Relaxed structures from a DFT study of an ordered monolayer of the phosphonic acid C4H11O3P (R-PO(OH)2 → RPO3* + H2, R = butyl) on bare NiAl(110)

They can include metastable forms, forms that only their symmetry keeps from distorting, and reference structures, such as a clean host or a free molecule. Many lattices were held, and may come from another functional. Learned potentials proposed many of the starting structures, and made any amorphous part.

A slab (8 Al, 4 C, 9 H, 8 Ni, 3 O and 1 P atoms), relaxed in rev-vdW-DF2 with the first 8 atoms held:
33
Lattice="-2.8575 4.0411 0 -2.8575 -4.0411 0 0 0 36" pbc="T T F"
Ni -2.857 -2.02 1
Al -4.286 0 1
Al -1.429 0 1
Ni -2.857 2.021 1
Al -1.429 -2.021 3.021
Ni -2.857 0 3.021
Ni 0 0 3.021
Al -1.429 2.021 3.021
Al -1.427 0.005 4.948
Al -4.3 -0.055 5.027
Ni -2.783 -2.041 5.224
Ni -2.899 1.993 5.152
Ni -2.818 -0.004 6.85
Ni -0.109 -0.04 6.862
Al -4.253 -2.035 7.214
Al -4.297 1.782 7.715
O -0.805 -0.759 8.74
O -4.213 -1.7 9.062
O -4.594 0.841 9.368
P -5.17 -0.58 9.542
H -1.793 0.064 11.182
H -3.058 2.123 11.297
C -2.704 3.169 11.268
H -3.381 -2.937 11.845
H -4.619 -0.824 11.843
C -0.908 0.068 11.845
H -1.704 -1.384 13.232
C -1.311 -0.351 13.262
H -3.273 0.604 13.3
H -0.41 -0.387 13.902
C -2.347 0.572 13.898
H -1.967 1.604 13.972
H -2.615 0.239 14.913

A slab (8 Al, 4 C, 9 H, 8 Ni, 3 O and 1 P atoms), relaxed in rev-vdW-DF2 with the first 8 atoms held:
33
Lattice="-2.8575 4.0411 0 -2.8575 -4.0411 0 0 0 36" pbc="T T F"
Ni -2.857 -2.02 1
Al -4.286 0 1
Al -1.429 0 1
Ni -2.857 2.021 1
Al -1.429 -2.021 3.021
Ni -2.857 0 3.021
Ni 0 0 3.021
Al -1.429 2.021 3.021
Al -4.277 -0.002 4.949
Al -1.457 -0.004 5.052
Ni -2.862 -2.024 5.161
Ni -2.858 2.018 5.163
Ni -5.607 -0.005 6.839
Ni -3.023 -0.005 6.938
Al -1.398 -1.97 7.266
Al -1.396 1.956 7.275
O -1.08 -1.302 8.955
O -3.276 -0.008 8.954
O -1.073 1.276 8.96
P -1.823 -0.013 9.442
C -1.721 -0.023 11.234
H -2.628 3.083 11.345
H -2.573 -3.24 11.353
H -2.296 -0.902 11.578
H -2.25 0.877 11.596
C -0.278 -0.065 11.754
C -0.225 -0.074 13.283
H -3.968 -0.986 13.47
H -3.947 0.79 13.505
H -0.789 -0.947 13.664
H -0.754 0.817 13.67
C -4.514 -0.099 13.832
H -4.505 -0.12 14.933

A slab (8 Al, 4 C, 9 H, 8 Ni, 3 O and 1 P atoms), relaxed in rev-vdW-DF2 with the first 8 atoms held:
33
Lattice="-2.8575 4.0411 0 -2.8575 -4.0411 0 0 0 36" pbc="T T F"
Ni -2.857 -2.02 1
Al -4.286 0 1
Al -1.429 0 1
Ni -2.857 2.021 1
Al -1.429 -2.021 3.021
Ni -2.857 0 3.021
Ni 0 0 3.021
Al -1.429 2.021 3.021
Al -4.282 -0.031 4.983
Al -1.433 0.014 4.986
Ni -2.796 -2.031 5.196
Ni -2.89 2.015 5.155
Ni -2.863 -0.012 6.843
Ni -0.028 -0.037 6.854
Al -1.424 1.952 7.229
Al -1.428 -1.953 7.669
O -3.575 0.65 8.692
O -4.34 -1.733 9.085
O -1.885 -1.159 9.34
P -3.328 -0.646 9.529
H -2.639 -3.29 11
C -3.568 -0.217 11.253
H -2.97 0.7 11.404
H -2.746 3.118 11.53
C -5.026 0.009 11.67
H -3.101 -1.01 11.861
H -1.381 1.374 13.023
C -5.106 0.477 13.127
H -4.551 1.429 13.228
H -1.371 -0.303 13.604
C -0.82 0.651 13.637
H -4.573 -0.247 13.771
H -0.836 1.01 14.678

A slab (20 Al, 8 C, 18 H, 20 Ni, 6 O and 2 P atoms), relaxed in rev-vdW-DF2 with the first 20 atoms held:
74
Lattice="2.8575 8.0821 0 -5.7149 4.0411 0 0 0 36" pbc="T T F"
Ni -2.857 2.021 1
Ni 0 2.021 1
Al -4.286 4.041 1
Al -1.429 4.041 1
Al 1.429 4.041 1
Ni -2.857 6.062 1
Ni 0 6.062 1
Al -1.429 8.082 1
Al 1.429 8.082 1
Ni -2.858 10.103 1
Ni 0 0 3.021
Al -1.429 2.021 3.021
Ni -2.857 4.041 3.021
Ni 0 4.041 3.021
Al -4.286 6.062 3.021
Al -1.429 6.062 3.021
Al 1.429 6.062 3.021
Ni -2.857 8.082 3.021
Ni 0 8.082 3.021
Al -1.429 10.103 3.021
Al -4.289 4.014 5.029
Al -1.43 4.036 4.987
Al 1.423 4.027 4.992
Al -1.46 8.087 4.979
Al 1.449 8.08 5.037
Ni 0.031 2 5.135
Ni -0.001 6.071 5.094
Ni 0 10.072 5.088
Ni -2.827 6.041 5.164
Ni -2.896 10.093 5.16
Ni -0.083 7.92 6.821
Ni -2.889 8.097 6.849
Ni -2.833 3.999 6.911
Ni -0.011 4.112 6.885
Ni -2.822 11.959 6.982
Al -1.372 2.115 7.122
Al -4.294 5.968 7.229
Al -1.314 10.082 7.314
Al -1.459 5.956 7.455
Al 1.457 5.941 7.8
O -0.935 1.149 8.652
O -0.555 8.964 8.744
O -3.285 8.704 8.92
O -4.363 6.395 9.037
O -1.854 6.551 9.189
O 1.015 6.955 9.328
P 0.773 8.476 9.399
P -3.185 7.265 9.534
H -2.244 2.005 11.075
C 0.801 9 11.116
H 0.11 0.9 11.17
C -3.305 7.419 11.322
H -0.867 6.136 11.423
H 2.191 6.576 11.391
H -3.262 5.249 11.467
H -4.349 7.721 11.515
H -2.665 8.261 11.637
H -0.056 8.537 11.634
C -0.728 0.612 11.832
C -2.933 6.12 12.063
H -4.111 3.13 12.302
H -1.261 3.831 12.273
C 2.282 7.234 12.271
C -1.437 5.998 12.359
H -0.661 1.265 12.722
H 1.446 6.971 12.945
C -1.074 4.653 12.986
H -3.498 6.073 13.012
H -1.142 6.818 13.041
C -2.102 11.018 12.978
H -0.01 4.614 13.271
H -2.023 9.975 13.326
H -4.839 3.588 13.86
H -1.67 4.453 13.892

A slab (20 Al, 8 C, 18 H, 20 Ni, 6 O and 2 P atoms), relaxed in rev-vdW-DF2 with the first 20 atoms held:
74
Lattice="2.8575 8.0821 0 -5.7149 4.0411 0 0 0 36" pbc="T T F"
Ni -2.857 2.021 1
Ni 0 2.021 1
Al -4.286 4.041 1
Al -1.429 4.041 1
Al 1.429 4.041 1
Ni -2.857 6.062 1
Ni 0 6.062 1
Al -1.429 8.082 1
Al 1.429 8.082 1
Ni -2.858 10.103 1
Ni 0 0 3.021
Al -1.429 2.021 3.021
Ni -2.857 4.041 3.021
Ni 0 4.041 3.021
Al -4.286 6.062 3.021
Al -1.429 6.062 3.021
Al 1.429 6.062 3.021
Ni -2.857 8.082 3.021
Ni 0 8.082 3.021
Al -1.429 10.103 3.021
Al -4.266 4.041 5.037
Al -1.432 4.015 5.029
Al -4.287 8.077 4.987
Al -1.433 8.068 4.992
Al 1.397 8.088 4.98
Ni -0.001 1.99 5.087
Ni -2.825 6.042 5.135
Ni -2.857 10.113 5.097
Ni 0.034 6.043 5.169
Ni -0.039 10.095 5.159
Ni 2.776 7.921 6.822
Ni 0.023 3.997 6.911
Ni -0.034 8.102 6.853
Ni -2.865 8.151 6.885
Ni -2.823 3.877 6.982
Al -4.229 6.157 7.122
Al -1.437 5.968 7.23
Al -1.314 1.999 7.313
Al 1.402 5.954 7.45
Al -1.402 9.978 7.802
O -0.553 0.885 8.748
O -3.79 5.187 8.651
O -0.426 8.703 8.93
O -1.501 6.392 9.038
O 1.007 6.55 9.182
O -1.842 10.995 9.326
P -4.94 4.435 9.398
P -0.322 7.262 9.535
H 0.621 2.006 11.072
C -4.911 4.958 11.115
H -2.745 4.931 11.167
C -0.434 7.402 11.324
H -3.558 2.529 11.401
H -0.397 5.231 11.448
H 2 6.111 11.4
H -1.476 7.704 11.525
H -0.055 0.459 11.634
H 0.21 8.239 11.644
C -3.583 4.649 11.831
C -0.063 6.095 12.051
H -1.262 3.084 12.245
H -4.109 7.841 12.225
C -3.438 3.19 12.275
C 1.435 5.965 12.337
H -3.511 5.304 12.719
C -2.093 2.92 12.949
C -3.919 8.653 12.947
H -0.622 6.041 13.002
H 1.736 6.777 13.027
H -1.404 11.024 12.97
H -2.855 8.609 13.229
H -2.026 1.882 13.313
H -1.933 3.585 13.814
H 1.201 4.402 13.852

A slab (20 Al, 8 C, 18 H, 20 Ni, 6 O and 2 P atoms), relaxed in rev-vdW-DF2 with the first 20 atoms held:
74
Lattice="2.8575 8.0821 0 -5.7149 4.0411 0 0 0 36" pbc="T T F"
Ni -2.857 2.021 1
Ni 0 2.021 1
Al -4.286 4.041 1
Al -1.429 4.041 1
Al 1.429 4.041 1
Ni -2.857 6.062 1
Ni 0 6.062 1
Al -1.429 8.082 1
Al 1.429 8.082 1
Ni -2.858 10.103 1
Ni 0 0 3.021
Al -1.429 2.021 3.021
Ni -2.857 4.041 3.021
Ni 0 4.041 3.021
Al -4.286 6.062 3.021
Al -1.429 6.062 3.021
Al 1.429 6.062 3.021
Ni -2.857 8.082 3.021
Ni 0 8.082 3.021
Al -1.429 10.103 3.021
Al -1.436 4.048 4.946
Al 1.383 4.036 4.987
Al -1.412 8.091 5.028
Al 1.462 8.07 5.01
Ni -2.825 2.011 5.107
Al -4.303 4.051 5.06
Ni -2.835 6.072 5.125
Ni -0.013 6.075 5.061
Ni -0.043 2.011 5.205
Ni -2.861 10.089 5.159
Ni -2.929 8.036 6.801
Ni -2.731 4.09 6.879
Ni -0.134 4.098 6.869
Ni 0.102 8.04 6.887
Ni 2.789 7.976 7
Al -4.278 6.044 7.198
Al -1.323 10.188 7.183
Al 1.41 5.955 7.362
Al -1.442 2.107 7.452
Al -1.408 6.113 7.504
O -3.557 8.839 8.754
O -1.12 9.465 8.865
O -4.385 5.878 9.006
O -2.838 11.752 9.02
O -1.747 6.995 9.139
O -1.182 1.87 9.274
P -2.178 8.463 9.408
P 0.108 1.058 9.59
H -3.749 3.484 11.115
H -3.15 5.137 11.103
C -2.302 8.635 11.188
C -5.293 4.995 11.36
H -2.599 9.679 11.395
H -3.132 7.978 11.51
C -3.87 4.468 11.607
H -0.672 7.26 11.557
H -0.197 8.966 11.576
H -0.343 0.295 11.808
H 0.289 1.962 11.792
C -0.99 8.264 11.894
H -1.902 2.911 12.824
H -1.364 4.602 12.802
C -3.511 4.356 13.088
C -2.064 3.899 13.284
C -1.121 8.268 13.418
H -4.2 3.651 13.589
H -3.665 5.335 13.58
H -1.931 7.575 13.711
H 0.502 6.86 13.791
H -1.434 9.272 13.76
H 0.992 8.569 13.882
C 0.178 7.863 14.116
H -1.796 3.828 14.349
H 0.061 7.84 15.21

A slab (20 Al, 8 C, 18 H, 20 Ni, 6 O and 2 P atoms), relaxed in rev-vdW-DF2 with the first 20 atoms held:
74
Lattice="-8.5724 8.0821 0 -2.8575 -4.0411 0 0 0 36" pbc="T T F"
Ni -2.857 -2.02 1
Al -4.286 0 1
Al -1.429 0 1
Ni -8.572 2.021 1
Ni -5.715 2.021 1
Ni -2.858 2.021 1
Al -10.001 4.041 1
Al -7.144 4.041 1
Al -4.286 4.041 1
Ni -8.572 6.062 1
Al -4.286 -2.021 3.021
Al -1.429 -2.021 3.021
Ni -5.715 0 3.021
Ni -2.857 0 3.021
Ni 0 0 3.021
Al -7.144 2.021 3.021
Al -4.286 2.021 3.021
Ni -8.572 4.041 3.021
Ni -5.715 4.041 3.021
Al -7.144 6.062 3.021
Ni -2.76 -1.982 4.921
Al -1.406 0.065 5.013
Ni -8.603 1.974 5.005
Al -9.996 4.026 5.032
Al -7.185 4.011 4.998
Al -7.134 0.019 5.122
Ni -2.987 1.968 5.079
Ni -8.553 6.062 5.132
Al -4.353 -0.105 5.193
Ni -5.664 2.019 5.204
Ni -4.12 -2.085 6.855
Ni -2.684 0.011 6.926
Ni -8.637 4.024 6.946
Ni -5.942 4.044 6.945
Ni -8.57 7.985 6.951
Al -7.295 2.019 7.121
Al -1.53 -2.075 7.198
Al -4.054 2.169 7.303
Al -7.221 6.044 7.648
O -6.283 -0.623 8.477
O -4.18 0.816 8.591
Al -3.472 -2.732 9.048
O -1.664 -2.175 9.278
P -5.104 -0.172 9.358
O -7.714 6.147 9.479
O -4.304 -1.369 9.932
P -9.057 6.527 10.125
O -0.693 -0.027 10.251
H -6.189 1.69 10.307
H -4.876 3.757 10.636
C -5.831 0.732 10.732
C -6.987 -0.014 11.405
H -5.026 0.972 11.447
H -8.841 4.772 11.666
H -3.756 3.078 11.836
C -9.12 5.834 11.784
H -2.504 -0.147 11.899
H -2.67 -2.657 11.971
H -8.06 1.744 12.038
H -8.3 6.32 12.345
H -6.701 3.781 12.441
C -1.886 -2.125 12.535
C -7.667 0.816 12.494
C -2.36 -0.702 12.841
H -4.461 -1.224 13.067
H -6.92 1.128 13.246
C -5.944 4.097 13.177
H -1.577 -0.16 13.403
H -10.347 5.407 13.489
C -3.666 -0.71 13.635
H -5.567 3.188 13.675
H -4.013 0.313 13.854
H -6.448 4.71 13.94
H -3.551 -1.235 14.597
